Simulation summary

CaO₂(001)/hexagonal BN(0001) junction / r²SCAN+rVV10 / work of separation: 0.372 J/m² / shortest distance across: 2.90 Å / interface dipole: 0.0106 eV
LiZnN(110) covered by SiO₂(001) [P4₁2₁2], fit 3 / r²SCAN+rVV10 with HSE06 band edges / valence offset (film less substrate): -3.21 eV / conduction offset (film less substrate): 2.45 eV
bilayer MnGeTe3 / r²SCAN+rVV10 (remark: this method failed a lab check: work of separation) / work of separation: 0.329 J/m²
CaNb₂O₄(011)/BaBr₂(101) junction / r²SCAN+rVV10 / work of separation: 0.928 J/m² / shortest distance across: 2.59 Å / interface dipole: -1.04 eV
tetragonal BaTiO₃(100) covered by SrS₂(100), fit 2 / r²SCAN+rVV10 with HSE06 band edges / valence offset (film less substrate): 3.07 eV / conduction offset (film less substrate): 2.16 eV
Pm-3m LaPd3(100) on Fm-3m TaN(100) / r²SCAN+rVV10 / work of separation: 2.46 J/m² / shortest distance across: 2.29 Å / contact potential: 1.67 eV
Ti₃C₂Cl₂/monolayer InSe junction / r²SCAN+rVV10 with HSE06 band edges (remark: this method failed a lab check: a barrier's change between two contacts, against spectra) / electron barrier: 0.548 eV / hole barrier: 1.86 eV
ZrMo₂(110)/rhombohedral LaAlO₃(101̄4) junction / r²SCAN+rVV10 (remark: this method failed a lab check: work of separation) / work of separation: 2.51 J/m²
Pt(111)/FeAs₂(010) junction, fit 4 / r²SCAN+rVV10 / shortest distance across: 2.31 Å / interface dipole: 0.805 eV
Fm-3m Pt(110) on P213 PtAl(110) / r²SCAN+rVV10 / work of separation: 4.51 J/m² / shortest distance across: 2.41 Å / contact potential: 0.698 eV
F-43m ZnSe(110) on R-3m RbLaO2(10-14) / r²SCAN+rVV10 with HSE06 band edges / valence offset (film less substrate): 0.0966 eV / conduction offset (film less substrate): -2.31 eV
pyrochlore Y₂Ti₂O₇ / HSE06 hybrid DFT / calculated least direct gap: 4.52 eV / calculated band gap with spin-orbit coupling: 4.50 eV
cubic GeTe(100) covered by CaIn₂P₂(101̄0) / r²SCAN+rVV10 with HSE06 band edges / valence offset (film less substrate): 0.554 eV / conduction offset (film less substrate): 1.41 eV
Si(111)/PbTi₃O₇(001) junction / r²SCAN+rVV10 / work of separation: 2.14 J/m² / shortest distance across: 1.68 Å / interface dipole: 1.62 eV
Pm-3m LaAlO3(110) on R3m GeTe(11-20) / r²SCAN+rVV10 / work of separation: 0.529 J/m² / shortest distance across: 1.92 Å / interface dipole: -0.805 eV
RbH(110)/InS(101) junction / r²SCAN+rVV10 / work of separation: 0.826 J/m² / shortest distance across: 1.85 Å / interface dipole: -2.95 eV
interface between α-FeSi₂ and ZnTe(001) / r²SCAN with HSE06 band edges (remark: this method failed a lab check: a barrier's change between two contacts on one III–V crystal; this method failed a lab check: a barrier's change between two nitrides or other such compounds on Si or Ge) / electron barrier: 1.19 eV / hole barrier: 0.768 eV
Ti₄N (space group P2/m, monoclinic) / r2SCAN meta-GGA / density: 4.69 g/cm³ / cohesive energy: 5.55 eV/atom / states at Fermi level: 0.502 per eV per atom
LaGa₂(0001)/BP(111)B junction / r²SCAN+rVV10 / shortest distance across: 2.82 Å
Im-3m Nb(110) on P21/m V2O5(001) / r²SCAN+rVV10 / shortest distance across: 1.96 Å / interface dipole: -2.40 eV
Ta(110) on LaOBr(001) (matlockite structure) / r²SCAN+rVV10 with HSE06 band edges / electron barrier: 1.24 eV
BaCu₂Se₂(101)/Bi₂Se₃(0001) junction / r²SCAN+rVV10 / work of separation: 0.363 J/m² / shortest distance across: 2.53 Å / interface dipole: -0.411 eV
Ge(110)/ZnGa₂O₄(110) junction, fit 2 / r²SCAN+rVV10 / work of separation: 1.25 J/m² / shortest distance across: 1.85 Å / interface dipole: -0.101 eV
Hf(101̄0)/SrCaSn(101) junction, fit 2 / r²SCAN+rVV10 / shortest distance across: 2.88 Å / interface dipole: 1.39 eV